Computed values

At the DFT (PBEsol) level, Cs2GeF6 [Fm-3m] (on the lattice of Cs2SiF6) shows a static ε_r of 5.4.
According to DFT (PBEsol), CdZnSSe [Pmm2] (at 1.5 GPa) (remark: doubtful) has a static ε_r of 10.1.
At the PBE+D3(BJ) level, LiOH [P4/nmm] (+2% biaxial strain in the (001) plane, other dimensions held) shows a static ε_r of 6.4.
According to DFT (PBEsol), ScZnInO4 [R3m] (+2% biaxial strain in the (0001) plane) has a static ε_r of 14.3.
At the DFT (PBE) level, Al3P2As [I-4m2] shows a static ε_r of 10.8.
At the DFT (PBE) level, Zn2SSe [P-4m2] (at 3 GPa) shows a static ε_r of 9.5.
According to DFT (PBEsol), ilmenite-type ZnTiO3 [R-3] has a static ε_r of 25.4. In the lab, it shows a static permittivity of 21 (ilmenite, ceramic, microwave, about 10 GHz).
According to PBE+D3(BJ), SiSe2 [Ibam] (+0.75% biaxial strain in the (100) plane) has a static ε_r of 6.9.